Calculated properties

When Ni6PtCo2Cu5 (Cm) is calculated with PET-OMat-S (machine-learned potential) (remark: doubtful: the cell and its end members may not have kept one structure), the energy of mixing from Cu5Co3Ni6 and Cu5Pt3Ni6 in the Cm structure is 11.53 meV/atom.